Computed values

Within r2SCAN, Ti2KOS2 (space group P4/mmm) is found to have an E_form of -2.0 eV per atom.
ScRhZn2 (space group Fm-3m) was studied in PBE, where its mass per unit volume equals 7.45 g/cm^3, its E_hull (compound itself excluded from the hull) equals 71 meV atom⁻¹, its atomisation energy per atom equals 3.50 eV per atom and its total density of states (TDOS) at EF equals 0.80 per eV per atom.
CsMgH3 (space group Pm-3m) was studied in r2SCAN, where its mass per unit volume equals 3.50 g/cm^3 and its atomisation energy per atom equals 2.16 eV per atom.
Within r2SCAN+D3, Zn4Rb2As3H (space group P-3m1) is found to have a calculated Kane energy at the minimum direct band gap of 0.43 eV.
Within r2SCAN+rVV10, RhPtSe2I2 (space group P2/m) is found to have an electron density-of-states effective mass of 1.41 m₀, a minimum directional electron effective mass of 0.44 m₀, a heaviest principal electron mass of 2.87 m₀, an energy separation to the next conduction band at the CBM of 0.98 eV, a valence-band DOS effective mass of 2.56 m₀ and a minimum eigenvalue of the hole effective-mass tensor of 0.67 m₀.
strontium aluminosilicate (space group P-3) was studied in r2SCAN, where its electronic dielectric constant equals 2.47, its frequency of the lowest-lying optical mode equals 109 cm^-1, its top of the phonon spectrum at Γ with the LO–TO correction applied equals 1270 cm^-1 and its 1/ε∞ − 1/ε_0 equals 0.245.
Within r2SCAN, MoPd4 (space group I4/m) is found to have a degree of current spin polarization (negative when minority-spin dominated) of 0.0 %, a smallest principal value of the plasma frequency tensor of 4.07 eV, a largest plasma energy ħω_p along any direction of 4.19 eV, a product of bulk resistivity and electron mean free path of 10.8 10⁻¹⁶ Ω m², a ρλ along the best axis of 10.5 10⁻¹⁶ Ω m² and a ρ0λ along the worst transport axis of 11.0 10⁻¹⁶ Ω m².
Ni17Co3V3P6 (space group R3m) was studied in r2SCAN, where its mass per unit volume equals 7.75 g/cm^3, its E_hull (compound itself excluded from the hull) equals 69 meV atom⁻¹, its atomisation energy per atom equals 4.78 eV per atom and its total density of states (TDOS) at EF equals 0.46 per eV per atom.
Within HSE06, VO4Cl (space group P21) is found to have a calculated minimum direct band gap of 2.76 eV.
Within r2SCAN+rVV10, Y2AsTeS2 (space group P-4m2) is found to have a mass per unit volume of 5.53 g/cm^3, an atomisation energy per atom of 5.16 eV per atom and a total density of states (TDOS) at EF of 0.13 per eV per atom.
Within r2SCAN, RbYO2 (space group P63/mmc) is found to have a mean atomic volume of 17 Å³/atom.
Within r2SCAN, of the electrons alone, at long wavelengths, PbYBiSe4 (space group P2/m) is found to have a n_max − n_min of 0.105 and an index of refraction of 3.738.